Crystal & Symmetry & System & Method & Remark & Result \\
\hline
InSb$_2$Se & C2/m & - & r²SCAN & - & rms group velocity of electrons at the Fermi energy 5.66 10⁵ m/s; plasma frequency along the a axis 3.20 eV; plasma energy along the b direction 2.12 eV; intraband plasma frequency for c-axis polarisation 1.82 eV; ratio of the largest to the intermediate plasma frequency (r2SCAN) 1.5 \\
CsMoOBr2F3 & C2/m & (011) surface & r2SCAN+rVV10 & perhaps lowered by a distortion & surface energy 0.1 J m⁻² \\
AlP3N6 & Ia-3 & - & a fit to the RPA's screening (on r2SCAN's bands) & - & screening parameter 1.52 Å⁻¹ \\
AlGa$_3$Cu$_4$Se$_8$ & P$\bar{4}$ & - & r²SCAN & - & shear modulus 32 GPa; E 83 GPa \\